Calculations on Si: silicon with 2 O and 1 H added, in charge state −1, structure 3415a7 with PBEsol yield an energy relative to the starting structure of 0.59 eV.